Computed values

alpha-Al₂O₃, Si_Al–Hᵢ center, total magnetic moment 0 μB for q = +2 and 1 μB for q = +1 by HISS (remark: it has rearranged away from the named sites; one charge is never the lowest (negative U); the pair isn't bound at some charges; one vibration describes it poorly; from an extrapolated curve; such values missed their lab check) -> Huang–Rhys factor for lattice relaxation after the charge-state change +2 → +1, evaluated in charge state +1 59